DFT-r2SCAN gives interstitial Be at the P core of the 30° Shockley partial in InP in F-43m (Burgers vector 1/6⟨112⟩, line along ⟨110⟩, glide plane (111), core structure: glide set, with its core atoms paired along the line, one defect per 16.7 Å of line) (remark: this method missed its lab check in Si) a binding energy to the dislocation (positive if they attract, Fermi level 0.49 eV above the valence band) of 1.67 eV and a binding energy to the dislocation (positive if they attract, Fermi level 0.99 eV above the valence band) of 2.67 eV.